Calculated properties

Q: What does r²SCAN give for H replacing O (H_O) in distorted-rutile niobium(IV) oxide [I4_1/a, #88] (site 16f (3 × Nb, mean bond length 2.04 Å))?
A: The distance from the H atom to its nearest neighbour, Nb (charge +1) is 1.91 Å and the displacement of the H atom from the lattice site (charge +1) is 0.15 Å.

Q: What does r²SCAN with semicore states give for a Zn atom (bonded to 5 O at 1.92 to 2.33 Å) in amorphous InGaZnO4 of low density (5.53 g/cm³) (defect-free, quenched sample 2) (remark: such values missed their lab check; a learned potential made the glass)?
A: The quadrupole coupling C_Q of ⁶⁷Zn is 18.3 MHz.

Task: estimate the PBEsol on HSE06 geometries result for S on O's site in alpha-quartz SiO2 [P3221] (charge +1, spin 1/2, about C1 symmetry, nucleus: O with 2 Si at 1.58 to 1.63 Å, 3.01 Å from the atom with the most spin).
Answer: isotropic ¹⁷O hyperfine coupling a -1.02 MHz, axial ¹⁷O hyperfine coupling b (A∥ = a + 2b) -7.10 MHz, quadrupole coupling eQVzz/h of ¹⁷O -4.99 MHz and net spin on the atom (in its Voronoi cell) 0.043 electrons

Q: What does CCSD(T)//ωB97X-D3(BJ) give for the gas-phase electron–SiHClBrI collision process yielding the SiClBrI⁺ fragment ion, a neutral H atom and 2 free electrons (remark: not checked against measurements)?
A: The thermochemical threshold energy at 0 K is 11.24 eV.

Q: What does r²SCAN+rVV10 give for one NO molecule in CH2-bridged OSG (SiCOH) with CH2 at 25% of the bridging sites (modeled as Si32C16O48H32) (solute at rest in its lowest-energy site in one amorphous cell, centred 3.08 Å from the nearest atom of the solute-free host, minimum solute–host separation r(N–O) = 2.88 Å) (remark: the glass is a bond-switching model; the search can miss sites where the gas takes an electron or reacts)?
A: The harmonic wavenumber of the guest with the glass held still (highest mode) is 1970 cm-1, the harmonic wavenumber of the guest with the glass held still (2nd highest mode) is 110 cm-1, the harmonic wavenumber of the guest with the glass held still (3rd highest mode) is 60 cm-1, the harmonic wavenumber of the guest with the glass held still (4th highest mode) is 50 cm-1 and the harmonic wavenumber of the guest with the glass held still (5th highest mode) is 30 cm-1.

Task: estimate the optB88-vdW//rev-vdW-DF2 result for CH3C* dissociation into CH3* and C* on the Co/Si-terminated CoSi(100) surface (remark: the same calculation in rev-vdW-DF2 missed its lab check).
Answer: activation barrier from the adsorbed reactant 2.12 eV

Q: What does r²SCAN give for the Al-terminated θ-CuAl2(110) / 3 atomic planes of Ta-terminated rock-salt TaN(111) / Al-terminated θ-CuAl2(110) junction (stack listed bottom to top, 3:7:3 surface unit cells, maximum strain 2.1%, twist between close-packed rows of successive crystals 17° then 17°) (remark: an idealized interface; a layer is distorted or partly rebuilt)?
A: The interlayer spacing (between the lower CuAl2 and the TaN) is 2.07 Å, the shortest Al-N distance (between the lower CuAl2 and the TaN) is 3.37 Å, the shortest Al-Ta distance (between the lower CuAl2 and the TaN) is 2.61 Å, the shortest Cu-N distance (between the lower CuAl2 and the TaN) is 3.21 Å and the shortest Cu-Ta distance (between the lower CuAl2 and the TaN) is 2.63 Å.

Q: What does ωB97X-D3(BJ) give for gaseous IrOF2⁻ (triplet, anion of: difluorooxoiridium)?
A: The harmonic wavenumber (mode 1 of 6 in ascending order) is 124 cm-1, the harmonic wavenumber (mode 2 of 6 in ascending order) is 237 cm-1, the harmonic wavenumber (mode 3 of 6 in ascending order) is 238 cm-1, the harmonic wavenumber (mode 4 of 6 in ascending order) is 508 cm-1, the harmonic wavenumber (mode 5 of 6 in ascending order) is 570 cm-1 and the harmonic wavenumber (mode 6 of 6 in ascending order) is 958 cm-1.

Q: What does RPBE//rev-vdW-DF2 give for PF adsorbed on Ni-terminated δ-Ni2Si(100) (axes b < a < c) (remark: the same calculation in rev-vdW-DF2 missed its lab check)?
A: The formation energy (against HF(g), PH3(g) and H2(g)) is -1.04 eV.

Task: estimate the harmonic transition-state theory on optB88-vdW//rev-vdW-DF2 result for breakdown of Al(CH3)Cl already adsorbed on molybdenum (110) into AlCl* and CH3* (remark: the same calculation in rev-vdW-DF2 missed its lab check on barriers).
Answer: log10 of the backward rate constant in s⁻¹ (300 °C, per site at unit coverages) 4.2

Task: estimate the transition-state theory on r²SCAN+rVV10 result for the etch step *IrCl3 + *Cl → IrCl4(g) (the Ir is an adatom, and takes Cl from the terrace) on Ir(111) with 5.9×10¹⁴ cm⁻² Cl adsorbed on the terrace (cell area 1.02 nm²) (remark: not checked against measurements; the products lie above the transition state).
Answer: log10 of the rate constant of crossing the barrier in s⁻¹ (25 °C) 4.3, log10 of the rate constant of crossing the barrier in s⁻¹ (250 °C) 7.9 and log10 of the rate constant of crossing the barrier in s⁻¹ (600 °C) 9.8

Task: estimate the scalar-relativistic r²SCAN result for an isolated pair of neutral N and I atoms (lowest electronic state found, spin-unrestricted).
Answer: net number of unpaired spins (1.8 Å apart) 2 and net number of unpaired spins (2 Å apart) 2

Q: What does ωB97X-D3(BJ) give for gaseous SiMe3(NEt2)⁺ (doublet, cation of: (diethylamino)trimethylsilane)?
A: The largest C-Si-N angle is 106 degrees.

Q: What does r²SCAN+rVV10 give for wz-AlN:Zn,Zr with 8.33% Zn and 8.33% Zr as percentages of all cation sites ((0001) film, 0% biaxial strain, one Al40Zn4Zr4N48 SQS)?
A: The mean Born effective charge of Al (perpendicular to c) is 2.58 e, the mean Born effective charge of Al (along c) is 2.74 e, the mean Born effective charge of Zn (perpendicular to c) is 1.80 e, the mean Born effective charge of Zn (along c) is 1.99 e, the mean Born effective charge of Zr (perpendicular to c) is 3.81 e and the mean Born effective charge of Zr (along c) is 4.40 e.

Q: What does r²SCAN+rVV10//rev-vdW-DF2 give for the reaction Mo(N(CH3)2)N* + H* → MoN* + HN(CH3)2* on Mo/N-terminated β-Mo2N(001) (remark: the same calculation in rev-vdW-DF2 missed its lab check; the saddle is only one stage's, and another may be higher; DFT didn't follow the whole path)?
A: The activation barrier from the separately adsorbed reactants is 1.78 eV.

Q: What does HSE06 on r²SCAN+rVV10 geometries give for tetragonal (P42/nmc) Hf0.5Zr0.5O2 with Te on 3.12% of the cation sites (stress-free, one quasi-random Zr16Hf15TeO64 cell) (remark: not checked against measurements)?
A: The computed band gap (counting any defect levels) is 4.79 eV.

Task: estimate the transition-state theory on optB88-vdW//r²SCAN+rVV10 (no better than guessing on published processes) result for the initial uptake of isopropoxodimethylaluminium with no inhibitor on pair of bare Cu(111) and, as its reference, amorphous SiO2 with 4.1 OH/nm² (precursor supplied at 10 Pa) (remark: r2SCAN+rVV10 missed its lab check on sticking probabilities; first steps on ideal surfaces, not a film's selectivity; one patch of a glass that a learned potential made; the limits are for a further step that takes 1 s or no time; the reference surface relaxed to a lower form; the slab has a lower form; this approach missed its lab check on selectivity; uptake on Cu(111) may be too high; uptake on SiO2 may be too high).
Answer: lower limit of log10 of the uptake rate on Cu(111) over that on SiO2 (350 °C) -1.3 and upper limit of log10 of the uptake rate on Cu(111) over that on SiO2 (350 °C) -0.2

Task: estimate the harmonic transition-state theory on rev-vdW-DF2 result for the dissociation of TaNF3* into TaNF2* and F* on N-terminated ε-TaN(10-11) (remark: this method missed its lab check on barriers).
Answer: log10 of the forward rate constant in s⁻¹ (200 °C) 7.7, log10 of the forward rate constant in s⁻¹ (300 °C) 8.6, log10 of the forward rate constant in s⁻¹ (400 °C) 9.2 and log10 of the backward rate constant in s⁻¹ (300 °C, per site at unit coverages) 3.3

Q: What does ωB97X-D3(BJ) give for gaseous GeMe3(NEtMe) (name: (ethylmethylamino)trimethylgermane)?
A: The Hirshfeld charge on the Ge atom is 0.43 e, the least positive Hirshfeld charge on one methyl ligand is -0.10 e, the most positive Hirshfeld charge on one methyl ligand is -0.09 e and the Hirshfeld charge on the ethylmethylamido ligand is -0.15 e.

Task: estimate the scalar-relativistic r²SCAN result for an isolated pair of neutral Ti and Tc atoms (lowest electronic state found, positive if the Tc end is positive).
Answer: dipole moment (0.25 Å apart) 2.89 D, dipole moment (0.3 Å apart) 2.90 D, dipole moment (0.35 Å apart) 0.14 D, dipole moment (0.4 Å apart) -1.13 D, dipole moment (0.45 Å apart) -3.34 D and dipole moment (0.5 Å apart) -4.77 D

Task: estimate the r²SCAN+rVV10 result for an inhibitor layer of aniline (bound by aniline + OH* → C6H6N* + H2O) on amorphous WO3 surface bearing 4.1 OH groups per square nanometer, a model of the native oxide on W metal (0.7 molecules per nm² in a 1.46 nm² surface cell) (remark: one patch of a glass that a learned potential made; this layer may not form).
Answer: highest occupied level of the slab (relative to vacuum) -6.09 eV and lowest unoccupied level of the slab (relative to vacuum) -4.90 eV

Q: What does HISS give for Bi on Si's site next to a vacancy of Si in diamond cubic Si [Fd-3m] (net spin 2 μB at charge +1 and 1 μB at charge 0) (remark: the spin is unsure; may be a broken-symmetry spin state; such values missed their lab check)?
A: The vertical emission energy if radiative (electron capture at charge +1) is 1.00 eV, the vertical photoionization energy (electron release from charge 0) is 1.25 eV, the vertical emission energy if radiative (hole capture at charge 0) is 0.17 eV and the vertical photoionization energy (hole release from charge +1) is 0.42 eV.

Task: estimate the r²SCAN ΔSCF on r²SCAN+rVV10 geometries result for an N atom (in C9H24HfN3; bonded to 2 C and Hf; one of 3 alike) of the adsorbed product of the step O-H* + Hf(NEtMe)4 → O-Hf(NEtMe)3* + HNEtMe on hydroxylated (0001) surface of α-Al2O3 with a bridging OH density of 15.3 nm⁻² (0.73 nm⁻² coverage) (remark: its lab check passed, but had no case like this; the product may have lower forms).
Answer: core-level N 1s binding energy (from the vacuum level of the adsorbate-free surface, calibrated to one measured line) 401.23 eV

Q: What does r²SCAN+rVV10 give for the reaction [C2H3O2]* + RuCpEt(CO)2 → [C2H3O2]Ru(C5H5)Et(CO)* + CO (RuCpEt(CO)2 = dicarbonyl(cyclopentadienyl)(ethyl)ruthenium) at a full inhibitor layer of acetic acid (bound by AcOH + NH2* → C2H3O2* + NH3; 4.3 per nm²), less one molecule per cell, on amorphous Si3N4 with 4.3 NH2 and 4.3 NH per nm² (1.16 nm² cell) (remark: not checked against measurements; its edge-sharing tetrahedra may be unusually reactive; one patch of a glass that a learned potential made; the slab has a lower form)?
A: The reaction energy (from the separated reactants to the adsorbed products) is 1.08 eV and the reaction energy (from the separated reactants to the separated products) is 1.33 eV.

Task: estimate the rev-vdW-DF2 result for H adatom on the Rh(111) surface with an initial H areal density of 5.1 nm⁻² (A = 1.57 nm²).
Answer: net Bader charge on the adsorbate -0.16 e, work function change on adsorption 0.00 eV and highest harmonic wavenumber of the adsorbate 1105 cm-1

Q: What does HSE06-D3(BJ)//r²SCAN+rVV10 with a ωB97M-V cluster correction give for the reaction O-H* + MoO2Cl2 → O-MoO2Cl* + HCl (first ligand exchange) on 4H-SiC(0001), with one OH on each top Si atom (surface supercell of 0.98 nm²) (remark: r2SCAN+rVV10 missed its lab check on barriers; a higher saddle may lie on the way; on the hexagonally stacked one of this polytype's two terraces)?
A: The activation barrier (from the adsorbed state) is 0.74 eV, the transition-state energy (relative to the separated reactants) is 0.24 eV, the reverse barrier (from the adsorbed products) is 1.11 eV and the overall barrier (largest rise from any state to a later one, desorption included) is 0.74 eV.

Task: estimate the RPBE//rev-vdW-DF2 result for cleavage of iodine from surface-bound MoOI2, with MoOI and I both staying adsorbed, on tetragonal MoSi2(112) terminated by silicon (remark: the surface itself rearranges; no saddle, as the path falls straight to the products; the top lies below the separated reactants or products).
Answer: energy of the proposed path's top above the adsorbed reactant -0.28 eV

Q: What does HSE give for a Ti interstitial (Ti_i) in monoclinic hafnium(IV) oxide (charge +1, spin 1/2, about Ci symmetry, nucleus: O with 4 Hf at 2.15 to 2.29 Å, 3.13 Å from the atom with the most spin, mean of 2 alike)?
A: The principal ¹⁷O hyperfine value (smallest in size) is -8.29 MHz, the principal ¹⁷O hyperfine value (middle in size) is -8.44 MHz, the principal ¹⁷O hyperfine value (largest in size) is -18.0 MHz and the core-polarization part of the isotropic ¹⁷O hyperfine coupling is 2.25 MHz.

Task: estimate the optB88-vdW//rev-vdW-DF2 result for the CH/NiSi(111) adsorption system (Ni/Si-terminated, precovered with 13.0 Si atoms nm⁻²) (A = 1.16 nm²) (remark: the same calculation in rev-vdW-DF2 missed its lab check on clean surfaces).
Answer: formation energy (against CH4(g) and H2(g)) 0.98 eV and change in adsorption energy from the clean surface (positive if weaker) 0.03 eV

Q: What does ωB97M-V/SMD//B3LYP-D4 give for the second intermediate in the aqueous oxidation of the Ge-Si bond of Ge(OSiH3)3-SiH3 (a cluster model of SiGe under its native oxide) by HO2⁻ (3 further explicit waters, etchant at 1 mol/L, multistep oxidation; at this point: with the bond whole)?
A: The Ge-Si Wiberg bond order (bond to the leaving group) is 0.76, the intrinsic atomic orbital charge on the central Ge is 1.18 e and the intrinsic atomic orbital charge on the leaving Si is 0.68 e.

Q: What does optB88-vdW//rev-vdW-DF2 give for cyclo[C(CHCH3)CHCHCHCH] adsorbed on Al/Ni-terminated NiAl(110) precovered with 2.1 I per nm² (A = 0.94 nm²) (remark: the same calculation in rev-vdW-DF2 missed its lab check on clean surfaces)?
A: The adsorption energy (negative if bound) is -1.42 eV and the change in adsorption energy from the clean surface (positive if weaker) is -0.16 eV.

Task: estimate the PBE0-D3(BJ)/SMD//B3LYP-D4 result for the hydrolytic cleavage of Ge–H by liquid water in the Ge(SiH3)F2–H cluster representing SiGe (associative reaction in pure water with 3 more waters included explicitly) (remark: this method missed its lab check; the change with temperature is unreliable; ωB97M-V's barriers for Ge and SiGe are far above those from measured etch rates).
Answer: log10 of the Eyring rate per bond in s⁻¹ (80 °C, in pure water) -4.2 and log10 of the Eyring rate per bond in s⁻¹ (160 °C, in pure water) -2.5